BaIn (Pmma) | r²SCAN | volume 37.1 Å³ per atom